At the r2SCAN meta-GGA level, a Ge dangling bond (backed by two Si and one Ge) with B in place of the Ge near the interface of SiO2 on relaxed Si0.5Ge0.5(001) (within Si0.5Ge0.5, 0.9 Å from interface no. 1) (remark: one site in one model; the same calculation in HSE06 missed its lab check) shows a thermodynamic charge transition level ε(0/-1) referenced to the Si0.5Ge0.5 valence band maximum of 0.24 eV.

According to TASK, a Ge vacancy near the pseudomorphic Si0.5Ge0.5/Si(001) interface (within Si0.5Ge0.5, 3.5 Å from interface no. 1) (remark: one site in one model; a nearby site is lower; a lower state of another sort isn't counted; the same calculation in HSE06 missed its lab check) has a thermodynamic charge transition level ε(0/-1) referenced to the Si0.5Ge0.5 valence band maximum of 0.18 eV.